First-principles data

r2SCAN+rVV10 gives a Mo atom (bonded to 6 F, and to O of the surface) of intact adsorbed MoF6 on hydroxylated α-Al2O3(0001) termination with 15.3 μ-OH/nm² (surface coverage 0.73 nm⁻²) (remark: a bond of the surface opens) a smallest bond length d(Mo–F) of 1.83 Å, a longest Mo–F bond length of 1.93 Å, a Mo–O(surf) bond length of 1.95 Å and a vertical position with respect to the top non-H surface atom prior to adsorption of 2.4 Å. r2SCAN+rVV10 predicts that a Mo atom (in F5Mo; bonded to 5 F, and to N of the surface) of the adsorbed product of the step MoF6 → MoF5* + F* on bare TiN(100) surface (surface coverage 0.86 nm⁻²) (remark: the program warned about the relaxation's electronic state; may be in another magnetic state; the product may have lower forms) has a smallest bond length d(Mo–F) of 1.89 Å, a longest Mo–F bond length of 2.06 Å, a Mo–N(surf) bond length of 2.11 Å and a vertical position with respect to the top non-H surface atom prior to adsorption of 2.1 Å. r2SCAN+rVV10 predicts that a Mo atom (bonded to 6 F, and to Ir of the surface) of intact adsorbed MoF6 on bare Ir(111) (coverage 0.98 per nm²) (remark: partly dissociated, with a bond stretched by over 18%) has a smallest bond length d(Mo–F) of 1.84 Å, a longest Mo–F bond length of 2.17 Å, a Mo–Ir(surf) bond length of 2.37 Å and a vertical position with respect to the top non-H surface atom prior to adsorption of 2.5 Å.